{"formula": "the reaction CH3OH* → CH2OH* + H* on Ir(111) precovered with 3.9 CO per nm²", "case": "1.03 nm² cell", "xc": "rev-vdW-DF2", "remark": "not checked against measurements", "reaction energy for separately adsorbed reactants and products [eV]": -0.05}
{"formula": "(101) surface of α-cristobalite SiO₂ with 4.9 Q³ silanols per nm²", "case": "reaction Ga-O-H* + Sn(NMe2)4 → Ga-O-Sn(NMe2)3* + HNMe2 (next cycle's ligand exchange; following O-H* + GaMe3 → O-GaMe2* + CH4 and then O-GaMe2* + H2O → O-GaMe(OH)* + CH4 and then O-GaMe(OH)* + H2O → O-Ga(OH)2* + CH4; the grafted Ga is bonded to one O and one OH of the surface), 1.63 nm² surface cell", "xc": "HSE06-D3(BJ)//r²SCAN+rVV10", "remark": "not checked against measurements; the starting surface has a lower form", "overall reaction energy ΔE (isolated reactants → isolated products) [eV]": -1.45, "ΔE_rxn from separated reactants to products still adsorbed on the surface [eV]": -2.59, "desorption energy of the gas-phase product [eV]": 1.14}
{"formula": "conversion of the ring species cyclo[CCH(O)CH₂CH₂CCHCHCH₂]* to cyclo[CCH(O)CH₂CH₂CCHCHCH]* with release of H* onto Rh(100)", "xc": "rev-vdW-DF2", "remark": "not checked against measurements", "reaction energy for separately adsorbed reactants and products [eV]": -0.31}
{"formula": "reaction (Cp)* → cyclo[CCHCHCHCH]* + H* on Al/Cu-terminated θ-CuAl2(101)", "xc": "rev-vdW-DF2", "remark": "not checked against measurements", "reaction energy for separately adsorbed reactants and products [eV]": 0.30}
{"formula": "Al(CH₃)Cl₂* → Al(CH₃)Cl* + Cl* on the Al-terminated D0₂₃ ZrAl₃(110) surface", "xc": "optB88-vdW//rev-vdW-DF2", "remark": "this method puts whole depositions too far uphill", "reaction energy for separately adsorbed reactants and products [eV]": 0.04}
{"formula": "(2×1) Si(100) with F on every dimer atom, one each", "case": "etch step F(g) → F (on the site's own Si), with the surface's Ge-Si (the named bond) parted (the first reaction of F• near the Si-Ge back bond of (*Ge)2(*SiF)SiF; Ge in place of two of the site's Si neighbours), surface unit cell of 1.18 nm²", "xc": "HSE06-D3(BJ)//r²SCAN+rVV10 with a ωB97M-V cluster correction", "remark": "not checked against measurements; its electronic state is in doubt", "product energy with respect to the separated reactants [eV]": -3.79}
{"formula": "the reaction OH* → H* + O* on Si/Ti-terminated Ti5Si3(0001)", "xc": "rev-vdW-DF2", "remark": "not checked against measurements; the program warned about an electronic state; an adsorbed atom has sunk below the surface", "reaction energy for separately adsorbed reactants and products [eV]": -2.46}